First-principles data

formula & space group & case & functional & remark & surface formation energy [J/m²] \\
\hline
tetragonal palladium(II) fluoride & - & (001) facet, 8.7 Å thick film & WC & doubtful: it includes the strain energy of another functional's geometry & 0.60 \\
SnCuPdSc & F-43m & (110) facet, 6.8 Å thick film & HSE & doubtful: it includes the strain energy of another functional's geometry & 1.29 \\
Co8Fe & I4/mmm & (100) facet, 14.8 Å thick film & GGA-PBEsol & - & 2.97 \\
Mo2V7 & C2/m & (001) facet, 8.5 Å thick film & SCAN+rVV10 & doubtful: it includes the strain energy of another functional's geometry & 3.19 \\
LuKO2 & P63/mmc & (11-20) facet, 8.4 Å thick film & HSE & - & 1.12 \\
AlGa4In & C2/m & (110) facet, 11.8 Å thick film & GGA-PBEsol & - & 0.67 \\
TaPd2Cu & I4/mmm & (100) surface, 5.8 Å film & r2SCAN+SOC & - & 2.37 \\
Y3PBi2 & P-3m1 & (10-10) facet, 10.9 Å thick film & GGA-PBEsol & - & 1.34 \\
Hf3Ba2O8 & C2/m & (110) facet, 5.7 Å thick film & TM & doubtful: it includes the strain energy of another functional's geometry & 1.01 \\
CrInO3 & Pnma & (001) facet, 5.2 Å thick film & HSE & not the ground state & 1.57 \\
Ga2In3P2Sb3 & R3m & (11-20) facet, 4.3 Å thick film & PET-OMAD-S+D3(BJ) (machine-learned potential) & - & 0.62 \\
Pb5SSe2Te2 & I4mm & (110) facet, 8.8 Å thick film & LDA & doubtful: it includes the strain energy of another functional's geometry & 0.37 \\
Bi2SO6 & C2/c & (001) facet, 11.7 Å thick film & HSE & - & 0.31 \\
Hf6CoPd2 & Amm2 & (010) surface, 6.9 Å film & HSEsol & doubtful: it includes the strain energy of another functional's geometry & 1.71 \\
Ni4MnGe & C2/m & (100) facet, 3.7 Å thick film & r²SCAN & - & 2.22 \\
ZrSnBr6 & R-3 & (11-20) facet, 13.6 Å thick film & GGA-PBEsol & doubtful: the cells may differ in a second way, such as a distortion that only some of them made, so their differences needn't come from the stated change & 0.14 \\
YCuIn & P-62m & (10-10) surface, 19.3 Å film & HSE & doubtful: it includes the strain energy of another functional's geometry & 1.42 \\
CuPdMg3 & Cmcm & (100) facet, 4.5 Å thick film & rev-vdW-DF2 & doubtful: it includes the strain energy of another functional's geometry & 1.02 \\
Zr2CuSi4 & Cmcm & (001) surface, 5.5 Å film & r²SCAN & - & 1.90 \\
Nb3TiC2N2 & I4/mmm & (100) facet, 6.6 Å thick film & HSE & doubtful: it includes the strain energy of another functional's geometry & 1.47 \\
KIBr2 & R-3m & (10-10) facet, 9.1 Å thick film & N12 & doubtful: it includes the strain energy of another functional's geometry & 0.08 \\
Fe3Ge2 & R-3m & (10-11) facet, 16.7 Å thick film & vdW-DF-cx & doubtful: it includes the strain energy of another functional's geometry & 1.82 \\
ordered Mg0.5Cd0.5Te & Pmc21 & (110) facet, 7.9 Å thick film & GGA-PBEsol & - & 0.28 \\
In2ScN3 & Immm & (010) facet, 7.0 Å thick film & PET-OMat-S (machine-learned potential) & - & 0.75 \\